DFT results

Within r²SCAN, a neutral Cu monovacancy (V_Cu) (next to 4 Cu and 4 Ni) in NiCu2Al [F-43m] (supercell size: 32 atoms) is found to have a N(E) within ~0.4 eV of EF of 0.414 states/eV per atom.
Within PBEsol, Mg2Zn2CdO5 [Cm] (remark: doubtful) is found to have a harmonic average of the effective mass of holes over crystal directions of 0.643 mₑ.
Ga3AlP2As2 [R3m] was studied in LDA, where its calculated min. direct gap equals 0.988 eV.
ScHf2Nb [Pmm2] was studied in PBE, where its N(E) within ~0.4 eV of EF equals 1.024 states/eV per atom.
PbSi5 [C2/m] was studied in PBEsol, where its closest atom–atom distance equals 2.327 Å.
A (100) thin film of Al2Cu (~9 Å thick, outermost Al replaced by In) was studied in r²SCAN, where its N(E) within ~0.2 eV of EF equals 0.453 states/eV per atom.
An isolated sheet of 1T-tin(IV) sulfide (3-layer) was studied in PBE+D3, where its electron affinity equals 5.58 eV. As measured, SnS2 (P-3m1) has an electron affinity of 4.16 eV (single crystal, 300 K, slight surface contamination, possible band bending, XPS and IPES).
TaNbW2As8 [Cm] was studied in PBE, where its calculated bandgap equals 0.00 eV.